First-principles data

| crystal | symmetry | system | method | remark | result |
|---|---|---|---|---|---|
| zinc-blende AlP | F-43m | interstitial B | DD-RSH-CAM | a lower state may be missing; a charge may not be stable; this method missed its lab check | (3+/2+) thermodynamic transition level above the valence band edge 0.63 eV; (3+/2+) thermodynamic transition level below the conduction band edge 1.86 eV; (2+/1+) thermodynamic transition level above the valence band edge 0.70 eV; (2+/1+) thermodynamic transition level below the conduction band edge 1.79 eV |
| alpha-quartz SiO2 | #154 | point defect Os_{Si}, total magnetization (μB): 0 for q = 0, 1 for q = -1, metastable minimum for q = -1 | DD-r²SCAN | the spin is unsure; a lower electronic state was found | (0/1−) thermodynamic transition level above the valence band edge 6.61 eV; (0/1−) thermodynamic transition level below the conduction band edge 3.97 eV |
| N on Se's site beside a vacancy of Se across the layer in free-standing monolayer 2H-WSe2 | - | - | rev-vdW-DF2 | such values missed their lab check | (1+/0) thermodynamic transition level above the valence band edge 0.44 eV; (1+/0) thermodynamic transition level below the conduction band edge 1.15 eV; ε(+1/0) vs. vacuum -4.87 eV; (0/1−) thermodynamic transition level above the valence band edge 1.43 eV; (0/1−) thermodynamic transition level below the conduction band edge 0.17 eV; ε(0/-1) vs. vacuum -3.89 eV |
| monoclinic Ga2O3 | - | (Li_{Ga}–H_{i}) defect complex, most favourable atomic arrangement for each defect charge | DD-r²SCAN | not checked against measurements | (1+/0) thermodynamic transition level above the valence band edge 1.81 eV; linear pressure coefficient of ε(+1/0) − E_VBM -10 meV/GPa; pressure coefficient of EC − ε(+1/0) 54 meV/GPa |
| rutile SnO2 | P42/mnm | Be on Sn's site | HSE06 | the host's gap may be too narrow | (2+/1+) thermodynamic transition level above the valence band edge 1.14 eV; (2+/1+) thermodynamic transition level below the conduction band edge 1.72 eV; (1−/2−) thermodynamic transition level above the valence band edge 1.60 eV; (1−/2−) thermodynamic transition level below the conduction band edge 1.27 eV |
| HfSiO4 | #141 | point defect P_{i} | DD-RSH-CAM | a lower state may be missing; this method missed its lab check | (3+/1+) thermodynamic transition level above the valence band edge 4.93 eV; (3+/1+) thermodynamic transition level below the conduction band edge 3.94 eV; (1+/1−) thermodynamic transition level above the valence band edge 5.56 eV; (1+/1−) thermodynamic transition level below the conduction band edge 3.30 eV; (1−/3−) thermodynamic transition level above the valence band edge 6.42 eV; (1−/3−) thermodynamic transition level below the conduction band edge 2.44 eV |
| zincblende AlAs | #216 | point defect Mo_{i} | DD-RSH-CAM | a lower state may be missing; less sure for a partly filled d or f shell; a charge may not be stable; this method missed its lab check | (3+/2+) thermodynamic transition level above the valence band edge 0.01 eV; (3+/2+) thermodynamic transition level below the conduction band edge 2.23 eV |
| beta-Si3N4 | #176 | point defect N_{Si}, most favourable atomic arrangement for each defect charge | r2SCAN | not checked against measurements | (1+/0) thermodynamic transition level above the valence band edge 0.43 eV; linear pressure coefficient of ε(+1/0) − E_VBM 32 meV/GPa; pressure coefficient of EC − ε(+1/0) -18 meV/GPa |